Simulation summary

Q: What does DFT (r2SCAN) give for trigonal CaCsSbCl<sub>6</sub> (space group P312)?
A: The conduction-band effective mass is 1.37 mₑ.

Task: estimate the hybrid DFT (HSE06) result for tetragonal AgCa<sub>2</sub>(1 0 0) surface (space group I4/mmm) (film 7.3 angstroms in thickness).
Answer: theoretical E<sub>gap</sub> 0.00 eV

Q: What does PET-OMat-S (machine-learned potential) give for tetragonal Mo<sub>2</sub>TaTi (space group P4mm)?
A: The C44 is 52.35 GPa, the Voigt-Reuss-Hill Poisson ratio ν<sub>VRH</sub> is 0.362, the isotropic aggregate V<sub>P</sub> is 4.983 km s⁻¹, the isotropic aggregate V<sub>S</sub> is 2.319 km s⁻¹ and the θ<sub>D</sub> from the mean sound velocity is 305.4 K.

Task: estimate the PBEsol+DMFT result for tetragonal GaFeMn(1 1 0) surface (space group I4mm) (film 5.5 angstroms in thickness).
Answer: maximum long-time d-shell magnetic moment in the paramagnetic phase 2.822 μ_B and maximum instantaneous local moment of a d shell 3.184 μ_B

Q: What does r2SCAN+rVV10 give for a neutral In-on-Al antisite in In3AlN3As (space group Pm) (32-atom cell)?
A: The DOS near E<sub>F</sub> (about ±0.4 eV) is 0.108 states/eV per atom.

Q: What does DFT (LDA) give for SnTeS4 (space group C2/m)?
A: The theoretical lowest direct band-gap energy E<sub>dir</sub> is 1.116 eV.

Task: estimate the r2SCAN+SOC result for Se<sub>O</sub> (site 3 of 3) in monoclinic Ca<sub>6</sub>O<sub>5</sub>F (space group C2/m) (sublattice concentration 1/15).
Answer: DOS near E<sub>F</sub> (about ±0.4 eV) 0.206 states/eV per atom

Task: estimate the DFT (LDA) result for tetragonal SnTiZr (space group I4/mmm).
Answer: DOS near E<sub>F</sub> (about ±0.2 eV) 1.214 states/eV per atom and maximum site-projected spin moment 0.001 μ_B

Task: estimate the DFT (r2SCAN) result for orthorhombic SnCdAg<sub>2</sub>S<sub>2</sub>Se<sub>2</sub> (space group Fmm2).
Answer: lattice parameter a 8.201 Å, b 8.413 Å and cell parameter along the c axis 12.16 Å

Task: estimate the hybrid DFT (HSE06) result for Si<sub>Ga</sub> (site 3 of 4) in rhombohedral Al<sub>3</sub>Ga<sub>4</sub>P<sub>2</sub>As<sub>5</sub> (space group R3m) (sublattice concentration 1/12).
Answer: theoretical largest eigenvalue gap in the neighborhood of the Fermi level 1.659 eV and theoretical energy gap between occupied and unoccupied states 0.000 eV

Q: What does DFT (r2SCAN) give for Zn substituting for Hg in HgGeF6 (space group R-3) (1 in 4)?
A: The lattice parameter a is 5.063 Å, the cell parameter along the c axis is 14.07 Å, the mean dopant–neighbour distance over the 6 closest atoms is 2.069 Å and the per-atom volume change ΔV/V<sub>0</sub> is -2.901 %.

Q: What does PET-OMat-S (machine-learned potential) give for orthorhombic Ag<sub>3</sub>PTe<sub>4</sub> (space group Pmn2<sub>1</sub>)?
A: The K<sub>0</sub> is 37 GPa.

Q: What does HSE06+D3 give for a 2D sheet of monoclinic MnS<sub>6</sub>F<sub>2</sub> (space group C2/m) (2 ML) (remark: not the ground state)?
A: The net magnetization is 0.56 μB per atom.

Q: What does MACE-MPA-0 (machine-learned potential) give for Ti4In5AgAl6 (space group Fmmm)?
A: The shear modulus (VRH average) is 45.51 GPa, the aggregate Young's modulus Y (VRH) is 115.7 GPa, the Γ-point frequency of the computational cell's topmost phonon branch is 282.7 1/cm, the formation energy referenced to the Pmmm phases of Ti<sub>2</sub>Ag<sub>3</sub>Al<sub>3</sub> and Ti<sub>2</sub>In<sub>3</sub>Al<sub>3</sub> is -27.21 meV per atom, the Voigt-Reuss-Hill Poisson ratio ν<sub>VRH</sub> is 0.271 and the isotropic aggregate V<sub>P</sub> is 4.904 km s⁻¹.

Q: What does rMGGAC give for hexagonal Ga<sub>3</sub>Ba<sub>2</sub>Si (space group P-6m2)?
A: The DOS near E<sub>F</sub> (about ±0.4 eV) is 0.481 states/eV per atom.

Task: estimate the PET-OMat-S (machine-learned potential) result for tetragonal ZnIr<sub>5</sub>Ta<sub>4</sub>(1 1 0) surface (space group P4/mmm) (film 8.1 angstroms in thickness).
Answer: surface energy per unit area 2.55 J m⁻²

Q: What does DFT (PBEsol) give for orthorhombic CuPt<sub>6</sub>Co<sub>5</sub>(0 1 0) surface (space group Cmmm) (film 5.7 angstroms in thickness)?
A: The net magnetization is 1.05 μB per atom.

Task: estimate the hybrid DFT (HSE06) result for neutral v<sub>Sb</sub> (site 4 of 4) in tetragonal Al<sub>5</sub>In<sub>2</sub>Sb<sub>7</sub> (space group I-4m2) (28 atoms/cell).
Answer: theoretical energy gap between occupied and unoccupied states 0.000 eV

Q: What does LC-ωPBE give for W substituting for Re (7-fold site) in ReI3 (space group P21/m) (1 in 6)?
A: The net spin magnetisation per cell is 1 μ_B.

Task: estimate the DFT (PBEsol) result for neutral H<sub>i</sub> in trigonal Al<sub>6</sub>PdGe<sub>2</sub> (space group P31m) (27-atom host supercell, chemical potentials taken from the elemental phases).
Answer: ΔE<sub>f</sub> 0.40 eV

Q: What does DFT (r2SCAN) give for Pb substituting for In (9-fold site) in AgIn5 (space group I4/mcm) (1 in 20)?
A: The DOS near E<sub>F</sub> (about ±0.4 eV) is 0.409 states/eV per atom.

Task: estimate the DFT (r2SCAN) result for MgZnCd2O4 (space group Pmmm) (remark: doubtful: it includes the strain energy of another functional's geometry).
Answer: formation energy referenced to the Pmmm phases of MgCd<sub>3</sub>O<sub>4</sub> and MgZn<sub>3</sub>O<sub>4</sub> 89.68 meV per atom

Task: estimate the r2SCAN+D3(BJ)-ATM result for In substituting for Si in Hf2GeSiO8 (space group Cmm2) (1 in 4).
Answer: substitutional energy 4.68 eV

Q: What does DFT (LDA) give for neutral v<sub>S</sub> (site 3 of 3) in rhombohedral cadmium(II) sulfide (space group R3m) (supercell of 24 atoms, under sulfur-rich conditions) (remark: doubtful: it includes the strain energy of another functional's geometry)?
A: The ΔE<sub>f</sub> is 3.52 eV.